* Mn1 O6 Y2 Zn1 (C2/m): optB86b-vdW+U largest spin moment on one atom 3.058 μB
* ordered Ta0.5Nb0.5C(101) slab (I41/amd), 4.0 Å film: optB88-vdW work function 3.65 eV
* Ga3NP2 (I-4m2), neutral Ga interstitial, 30-atom cell: HSE06 computed gap between filled and empty levels 0.529 eV, net spin moment of the cell 1 μB, largest spin moment on one atom 0.140 μB
* F6 Fr3 Ir1 (Fm-3m), neutral F vacancy defect, 30-atom cell: r2SCAN+D3(BJ) (remark: doubtful: differences from other cells or methods may come from unequal k-meshes, smearings or other settings) largest spin moment on one atom 0.482 μB